{"compound": "interstitial H in amorphous In-Ga-Zn oxide (In:Ga:Zn = 5:1:3)", "system": "168-atom sample no. 6", "method": "HSE06 (relaxed in HSE06)", "remark": "a learned potential made the glass; the activation energy is too high, to judge by measurements", "long-range migration barrier from the deepest site (charge +1) [eV]": 1.52}
{"compound": "Mg at the Σ7 (321)[-111] symmetric tilt grain boundary in fcc Cu", "system": "most stable site, one solute atom per 0.96 nm²", "method": "DFT-r2SCAN", "shortest Mg-Cu distance from the solute [Å]": 2.56, "Bader charge of the Mg solute [e]": 1.60, "Voronoi volume of the Mg solute [Å³]": 14.3}
{"compound": "a free-standing (010) film of 6 cation layers cut from monoclinic (P21/c) HfO2", "system": "2×1 cell, bare", "method": "r2SCAN+rVV10", "remark": "not checked against measurements; the k-mesh can miss a band edge", "electron affinity (from the bulk band edge, mean of both faces) [eV]": 3.72}
{"compound": "gaseous ZrBr3⁻", "system": "triplet, anion of: zirconium tribromide", "method": "PBE0-D3(BJ)//ωB97X-D3(BJ)", "remark": "the singlet is spin-contaminated, so the true gap may differ much; a ground state's spin is unsure", "electronic energy of the singlet relative to the triplet [eV]": 0.11}
{"compound": "sphalerite-structure GaN:Sc (16.7 at.% of cations)", "system": "fully relaxed Ga₄₀Sc₈N₄₈ supercell, one special quasi-random structure", "method": "r2SCAN+rVV10", "effective coordination number of Ga": 4.0, "mean bond length of Ga [Å]": 1.953, "effective coordination number of Sc": 4.0, "mean bond length of Sc [Å]": 2.065, "effective coordination number of N": 3.9, "mean bond length of N [Å]": 1.967}
{"compound": "cubic scandium trialuminide (Al₃Sc)", "space_group": "Pm3̄m", "system": "unsupported (111) film with a thickness of 1.18 nm, made, 5 atomic planes, ordered array of 3.5 F adatoms per nm² on the upper surface", "method": "PBEsol on rescaled r2SCAN geometries", "remark": "not checked against measurements", "adsorption energy per F atom (against ½ F2, negative if bound, without zero-point energy) [eV]": -4.39}
{"compound": "zinc- and zirconium-codoped wurtzite AlN, with 12.5% and 12.5% of cation sites occupied, respectively", "system": "zero external stress, random alloy modelled by one Al₃₆Zn₆Zr₆N₄₈ SQS, no domain walls", "method": "DFT-PBEsol", "remark": "not checked against measurements", "piezoelectric constant e33 [C/m²]": 2.30, "piezoelectric constant e31 [C/m²]": -0.80, "piezoelectric constant e15 [C/m²]": -0.32, "piezoelectric constant e31,f of a clamped film [C/m²]": -1.89}
{"compound": "monoclinic (P21/c) HfO2 with La on 6.25% of the cation sites and compensating vacancies on 1.56% of the O sites", "system": "clamped to the polar phase's (111) plane at +1% biaxial strain, in its own lowest orientation, one quasi-random Hf30La2O63 cell", "method": "r2SCAN+rVV10", "mean Born effective charge of La [e]": 4.32, "mean Born effective charge of Hf [e]": 5.14, "mean Born effective charge of O [e]": -2.58}